First-principles data

[MACE-MPA-0 (machine-learned potential)] AgCuMgSnTe4 in No. 82, +2% uniaxial strain along [001]: cell volume per atom = 32.8 Å3/atom
[r²SCAN+SOC] In3GaP3Sb in Pmm2: cell volume per atom = 26.3 Å3/atom
[PET-OMAD-S (machine-learned potential)] W-Ta-Cu compound WTaCu2 in No. 187: cell volume per atom = 14.4 Å3/atom
[HSEsol] Ti2PtSi2 (titanium platinum silicide) in No. 71: cell volume per atom = 14.5 Å3/atom
[r²SCAN+D3(BJ)] Cu3Au3As2 (copper gold arsenide) in No. 69: cell volume per atom = 25.7 Å3/atom
[DFT-PBEsol] In3Ga2AsSb4 in No. 160, -0.75% uniaxial strain along [0001]: cell volume per atom = 30.8 Å3/atom
[HISS] La-Ga-Zn compound LaGa6Zn in No. 123: cell volume per atom = 19.4 Å3/atom
[DFT-HSE06] ordered Hg0.75Zn0.25Se in No. 121: cell volume per atom = 27.7 Å3/atom
[DFT-PBEsol] BaPbSO6 in No. 149: cell volume per atom = 14.5 Å3/atom
[DFT-HSE06] Cd3SnSe4 in I-42m, -2% uniaxial strain along [100]: cell volume per atom = 31.1 Å3/atom
[DFT-PBEsol] Ba2MgCl6 (barium magnesium chloride) in No. 189: cell volume per atom = 24.5 Å3/atom
[PET-OMAD-S (machine-learned potential)] Ba2RhPd in R3m, +0.75% uniaxial strain along [1-100]: cell volume per atom = 37.1 Å3/atom
[DFT-PBEsol] Mo2GaC MAX phase in P63/mmc, -2% uniaxial strain along [1-100]: cell volume per atom = 12.9 Å3/atom
[DFT-HSE06] Sn7C (tin carbide) in No. 25, -0.75% uniaxial strain along [001]: cell volume per atom = 29.2 Å3/atom
[PET-OMAD-S (machine-learned potential)] SrPtZn2Si (strontium platinum zinc silicide) in No. 107: cell volume per atom = 18.9 Å3/atom
[PET-OMat-S (machine-learned potential)] Ti-Nb-Ru-Ga compound TiNbRu3Ga in No. 38, -1.5% uniaxial strain along [001]: cell volume per atom = 14.8 Å3/atom